Calculated properties

[DFT (PBEsol)] MgVGe in P4/nmm, (100) surface, 7.6 Å slab: work function = 4.28 eV
[PBE0-1/3] Tl₂TiFCl₄ in P4/mmm, Se atom occupying a Cl lattice site, 1 in every 16 substituted: theoretical widest gap near the Fermi level = 3.565 eV, theoretical gap between filled and empty levels = 3.565 eV, net spin moment of the cell = 3 μB, largest spin moment on one atom = 0.766 μB